At the RPBE level, NiAl (nickel monoaluminide) (space group Pm-3m, #221) (fully relaxed (123)[-1-11] shear deformation) (remark: not checked against measurements) shows a shear strain (engineering) at peak stress of 38.5 %.
At the r2SCAN level, Nb (space group Im-3m) (in shear on (123) along [-1-11], other stresses relaxed) (remark: not checked against measurements; the structure may change to another form before the highest stress) shows a shear strain (engineering) at peak stress of 21 %.
According to r2SCAN, RuAl (ruthenium aluminide) (space group Pm-3m, #221) (fully relaxed (110)[1-10] shear deformation) (remark: not checked against measurements) has a shear strain (engineering) at peak stress of 23.5 %.
At the RPBE level, LiTaO3 (lithium tantalate) (space group R3c, #161) (LiNbO3-type phase, under pure shear stress on (11-20) along [1-100]) (remark: not checked against measurements; in r2SCAN an instability sets in before the peak) shows a shear strain (engineering) at peak stress of 13 %.
At the RPBE level, Rh (rhodium metal) (space group Fm-3m, #225) (fully relaxed (110)[001] shear deformation) (remark: not checked against measurements; in r2SCAN an instability sets in before the peak) shows a shear strain (engineering) at peak stress of 28 %.
According to RPBE, Al2O3 (aluminum oxide) (space group R-3c, #167) (corundum phase, relaxed shear deformation on the (11-20) plane in the [1-100] direction) (remark: not checked against measurements; in r2SCAN an instability sets in before the peak) has a shear strain (engineering) at peak stress of 15.7 %.
At the RPBE level, Cu (copper) (space group Fm-3m, #225) (fully relaxed (110)[001] shear deformation) (remark: not checked against measurements; in r2SCAN an instability sets in before the peak) shows a shear strain (engineering) at peak stress of 26.8 %.
According to RPBE, SiO2 (silicon dioxide) (space group P3_121, #152) (α-quartz phase, sheared on the (11-20) plane in the [0001] direction, remaining stresses relaxed to zero) (remark: not checked against measurements; the functionals may not fail in the same way; the indices depend on the axes' setting, which may be turned 180° about c from the usual one; the crystal gives way abruptly) has a shear strain (engineering) at peak stress of 31.5 %.
According to r2SCAN, SiC (silicon carbide) (space group P6_3mc, #186) (4H polytype, pure shear stress on the (11-22) plane in the [-1-123] direction) (remark: not checked against measurements) has a shear strain (engineering) at peak stress of 33.2 %.
At the PBEsol level, C (carbon) (space group Fd-3m, #227) (fully relaxed (001)[110] shear deformation) (remark: not checked against measurements; in r2SCAN an instability sets in before the peak) shows a shear strain (engineering) at peak stress of 22 %.
According to r2SCAN, ZnO (zinc(II) oxide) (space group P6_3mc, #186) (wurtzite phase, under pure shear stress on the (11-22) plane in the [-1-123] direction) (remark: not checked against measurements) has a shear strain (engineering) at peak stress of 24.5 %.
At the RPBE level, MgO (space group Fm-3m) (in shear on (111) along [1-10], other stresses relaxed) (remark: not checked against measurements; in r2SCAN an instability sets in before the peak) shows a shear strain (engineering) at peak stress of 24.5 %.